At the r2SCAN level, Rb3LaCl6 in R-3 shows a calculated band gap of 5.40 eV.

According to GW (G0W0 from HSE06), Be3CdZn2S6 in P3m1 has a calculated band gap of 3.48 eV.

At the r²SCAN0 level, AlScGe2O7 in C2 shows a calculated band gap of 7.08 eV.

According to HSE06, LuNiAs in P63/mmc has a calculated band gap of 0.00 eV.